DFT results

Crystal; Symmetry; Theory; Bandwidth of hyperbolic dispersion [eV]; Average interband contribution to Im(ε) in the 800–2500 nm range
Y₃Bi₂Te; Immm; r2SCAN+rVV10; 0.00; 1.9
Ti2Ni2In; P42/mnm; r2SCAN; 0.00; 37
Ni₆AuZn₅; P2/m; r2SCAN; 0.00; 31
SrCa₂Zn₂Ga₂; R3̄m; r2SCAN; 0.00; 19
Ni₄InSn₆; I4̄2m; r2SCAN; 0.00; 54
LaSiF; Cmcm; r2SCAN; 0.28; 7.2
Ni₈SbAs₂; C2/m; r2SCAN; 0.00; 39
Y₂Cu₄Zn₃Al; P4̄m2; r2SCAN; 0.00; 37
Ca₂Mg₂Cu; Cmc2₁; r2SCAN; 0.00; 51
Y2ScCu; Pnma; r2SCAN; 0.00; 37
CaFeAl₉; P6₃/mmc; r2SCAN; 0.00; 42
Mg₄Rh₂SnGe; P6̄m2; r2SCAN; 0.58; 18
Sr₂Nb₅O₉; P4/mmm; r2SCAN; 0.48; 10
IrZn; P6̄m2; r2SCAN; 0.00; 18
Y₄Ni₃Ga; Pmm2; r2SCAN; 0.00; 41
YSc₂Rh₉; R3̄m; r2SCAN; 0.00; 64
Y₂Ru₃Ga; P6₃/mmc; r2SCAN; 0.00; 51
Y2GaSnGe; Pmmn; r2SCAN; 0.00; 30
Ca₂AlGe; Amm2; r2SCAN; 0.41; 8.3
La₅Mg; P4/mmm; r2SCAN; 0.00; 43
HfTiC; P3m1; r2SCAN; 0.00; 25
MnRu₄Al₃; Pmmm; r2SCAN; 0.00; 37
CaYMg₂; P4/mmm; r2SCAN; 0.00; 26
IrIn3Sn; C2/m; r2SCAN; 0.00; 47